PET-OMat-S (machine-learned potential) predicts that AlNiPtCo [No. 47] has a lowest zone-centre optic mode frequency (negative when imaginary) of 119.5 cm-1.
PBE+U predicts that Fe3GaO6 [No. 146] (fixed InFe3O6 cell) has a directional harmonic mean hole mass ⟨1/mh*⟩⁻¹ of 1.798 mₑ and a largest local spin magnetic moment μ_spin of 4.216 μ_B.
GGA-PBEsol predicts that Nb3Ta3C2N4 [No. 8] ((001) plane strained biaxially by +1%) has a D(E) averaged from about 0.4 eV below to about 0.4 eV above EF of 0.337 states/eV per atom, a strain energy per atom of 4.062 meV per atom and a half-trace of the in-plane stress tensor (compression negative) of 6.093 GPa.
GGA-PBE predicts that ZnBe3SSe3 [No. 160] has a directional harmonic mean hole mass ⟨1/mh*⟩⁻¹ of 0.402 mₑ, a Hill-averaged shear modulus GH of 46.16 GPa, a VRH-averaged elastic modulus E of 114.6 GPa, an elastic tensor component C11 of 141.9 GPa and an elastic tensor component C12 of 42.56 GPa.